Computed values

| crystal | system | functional | remark | result |
|---|---|---|---|---|
| bilayer of α-In2Se3-type Ga2S3 (fourfold side down) in AbBcA CbBaC stacking | site order: bottom to top, uppercase = anion | HSE06 on r2SCAN+rVV10 geometries | not checked against measurements | VBM energy at 0.31 of the Γ→M path referenced to the vacuum level above -7.507 eV; wavefunction weight on layer 1 from the bottom at the valence band edge Ev 0.00 %; wavefunction weight on layer 2 from the bottom at the valence band edge Ev 100 %; M-point conduction-band minimum (CBM) measured from the upper-surface vacuum level -6.418 eV; layer-resolved CBM weight (layer 1, numbered bottom to top) 99 %; layer-resolved CBM weight (layer 2, numbered bottom to top) 1 % |
| antiparallel bilayer of CdI2-type ZnCl2 on H-MoTe2 in AbA BaC stacking | anion positions in capital letters, lowest plane first, strained to remove the lattice mismatch | DFT-LDA | not checked against measurements | vacuum-aligned VBM (upper-side vacuum) -4.999 eV; E_CBM − E_vac (top side) -3.741 eV |
| single-layer NbOBr2 with the NbOI2-type structure | biaxial strain of +1%, optimized from a polar starting geometry | DFT (PBEsol) | not checked against measurements | vacuum-aligned VBM (upper-side vacuum) -5.614 eV; E_CBM − E_vac (top side) -4.773 eV |
| 5-layer stack of MoS2 in AbA BcB CbC BcB AbA stacking | site order: bottom to top, uppercase = anion | DFT-LDA | not checked against measurements | vacuum-aligned VBM (upper-side vacuum) -5.366 eV; E_CBM − E_vac (top side) -4.552 eV |